Calculated properties

dissociation step *RuCl2(CO)2 → *RuCl2(CO) + *CO on N/Ru(0001) with 5.9 N atoms per nm² already on the surface, surface cell area 1.02 nm² | harmonic transition-state theory on rev-vdW-DF2 (remark: this method missed its lab check on clean surfaces' barriers; the layer rearranges into a higher form than its reference, and a lower one may exist; the barrier may be too high, as the path starts above the reactants' lowest state; the saddle has no imaginary mode on a rigid slab) | log10(k$_{rev}$/s⁻¹) at 300 °C, per site at unit coverages: 1.2
the reaction CH2OH* → CH2* + OH* on Co/Si-terminated CoSi(100) | harmonic transition-state theory on r2SCAN+rVV10//rev-vdW-DF2 (remark: the same calculation in rev-vdW-DF2 missed its lab check on barriers; the energy of spin polarization is rev-vdW-DF2's; the slab's lower magnetic state isn't used) | log10(k$_{rev}$/s⁻¹) at 300 °C, per site at unit coverages: 2.4
chlorine transfer from adsorbed SiBr$_{3}$Cl to the Si-terminated TiSi(210) surface (b < c < a setting) to form adsorbed SiBr$_{3}$ | harmonic transition-state theory on RPBE//rev-vdW-DF2 (remark: the path may rise further; only an estimate, as no saddle converged) | log10(k$_{rev}$/s⁻¹) at 300 °C, per site at unit coverages: -4.0 | log₁₀ of the surface reaction probability per collision from the gas phase at 300 °C: -9.7
reaction MoCp(NH)* + H* → Mo(NH)* + CpH* on Mo/N-terminated β-Mo2N(001) | harmonic transition-state theory on rev-vdW-DF2 (remark: this method missed its lab check on barriers; the program warned about an electronic state; the saddle is only one stage's, and another may be higher; the barrier may be too low, as DFT didn't follow the whole path; DFT didn't follow the whole path; the saddle is mainly another motion than the bond's breaking) | log10(k$_{rev}$/s⁻¹) at 300 °C, per site at unit coverages: 2.1
the reaction CpH* → (Cp)* + H* on Al-terminated Al3Ti(110) | harmonic transition-state theory on rev-vdW-DF2 (remark: this method missed its lab check on barriers; a lower minimum than the products' lies just after the saddle) | log10(k$_{rev}$/s⁻¹) at 300 °C, per site at unit coverages: 6.2
the reaction WO2Cl2* + AlH3* → AlH3Cl* + WO2Cl* on W(110) | harmonic transition-state theory on optB88-vdW//rev-vdW-DF2 (remark: the same calculation in rev-vdW-DF2 missed its lab check on barriers) | log10(k$_{rev}$/s⁻¹) at 300 °C, per site at unit coverages: -2.8
decomposition of chemisorbed or physisorbed SiHCl$_{3}$ to surface-bound SiCl$_{3}$ and H on Co/Si-terminated CoSi$_{2}$(110) | harmonic transition-state theory on optB88-vdW//rev-vdW-DF2 (remark: the same calculation in rev-vdW-DF2 missed its lab check on barriers; it probably has a faster way to split; no saddle was found on the path) | log10(k$_{rev}$/s⁻¹) at 300 °C, per site at unit coverages: 6.6 | log₁₀ of the surface reaction probability per collision from the gas phase at 300 °C: 0.0
the reaction SiIOC(CH3)(CHC(CH3)(O))* → SiOC(CH3)(CHC(CH3)(O))* + I* on Ni/Si-terminated NiSi(111) | harmonic transition-state theory on rev-vdW-DF2 (remark: this method missed its lab check on barriers; the surface itself rearranges) | log10(k$_{rev}$/s⁻¹) at 300 °C, per site at unit coverages: 4.8
CH$_{2}$(a) → CH(a) + H(a) on the Ir(111) surface with a preadsorbed carbon density of 3.9 atoms/nm², 1.03 nm² of surface per periodic cell | harmonic transition-state theory on RPBE//rev-vdW-DF2 (remark: the layer rearranges into a lower form than its reference; the search may have missed a lower arrangement of the layer) | log10(k$_{rev}$/s⁻¹) at 300 °C, per site at unit coverages: 9.0
I2* → 2 I* on Al/Ni-terminated NiAl(110) | harmonic transition-state theory on optB88-vdW//rev-vdW-DF2 (remark: the same calculation in rev-vdW-DF2 missed its lab check on barriers; no saddle, as the path falls straight to the products; a reactant or product has no intact minimum) | log10(k$_{rev}$/s⁻¹) at 300 °C, per site at unit coverages: 5.9
elementary step *TaH → *Ta + *H on the Si-terminated (10-12) surface of TaSi$_{2}$ | harmonic transition-state theory on optB88-vdW//rev-vdW-DF2 (remark: the same calculation in rev-vdW-DF2 missed its lab check on barriers) | log10(k$_{rev}$/s⁻¹) at 300 °C, per site at unit coverages: 11.1
Al(CH$_{3}$)$_{3}$Cl* fragmentation step giving Al(CH$_{3}$)$_{2}$Cl* + CH$_{3}$* on an Rh(111) slab | harmonic transition-state theory on optB88-vdW//rev-vdW-DF2 (remark: the same calculation in rev-vdW-DF2 missed its lab check on barriers; an earlier saddle may be higher) | log10(k$_{rev}$/s⁻¹) at 300 °C, per site at unit coverages: 4.1
Mo(CH$_{3}$)Cl$_{4}$* fragmentation step giving MoCl$_{4}$* + CH$_{3}$* on an Mo(110) slab | harmonic transition-state theory on optB88-vdW//rev-vdW-DF2 (remark: the same calculation in rev-vdW-DF2 missed its lab check on barriers; only an estimate, as no saddle converged; a reactant or product has no intact minimum) | log10(k$_{rev}$/s⁻¹) at 300 °C, per site at unit coverages: 0.1
reaction Al(Me-amd)* → Al* + Me-amd* on Al-terminated θ-CuAl2(001) precovered with 10.9 Al per nm², 1.46 nm² cell, Me-amd: N,N'-dimethylacetamidinate | harmonic transition-state theory on RPBE//rev-vdW-DF2 (remark: an adsorbed state may be short-lived; the saddle has no imaginary mode on a rigid slab; the surface itself rearranges) | log10(k$_{rev}$/s⁻¹) at 300 °C, per site at unit coverages: 7.2
the reaction Ir(CH3CH(CH2)CH3)F5* → Ir(CH3C(CH2)CH3)F5* + H* on Al/Ir-terminated IrAl(110) | harmonic transition-state theory on rev-vdW-DF2 (remark: this method missed its lab check on barriers) | log10(k$_{rev}$/s⁻¹) at 300 °C, per site at unit coverages: 5.8
CH$_{3}$N(CH$_{3}$)CHCHN(CH$_{3}$)CH$_{3}$* dissociation to CH$_{3}$N(CH$_{3}$)CHCN(CH$_{3}$)CH$_{3}$* + H* at the (0001) surface of cobalt | harmonic transition-state theory on RPBE//rev-vdW-DF2 | log10(k$_{rev}$/s⁻¹) at 300 °C, per site at unit coverages: 6.5 | log₁₀ of the surface reaction probability per collision from the gas phase at 300 °C: -13.3